According to DFT-PBEsol, Be8Se5O3 [Cm] has a mean electronic relative permittivity of 5.950, an onset of strong absorption (10 per μm) of 3.780 eV, a reflectance at 589 nm of 20.98 %, a refractive index at 589 nm of 2.690, an extinction coefficient at 589 nm of 0.011 and a refractive index at 193 nm of 2.962. At the DFT-PBEsol level, potassium lithium tantalum oxide (KLiTa$_{2}$O$_{6}$) [R3] shows a mean electronic relative permittivity of 5.077, a long-wavelength refractive index (mean over directions) of 2.253 and a birefringence (extraordinary less ordinary index) of -0.032.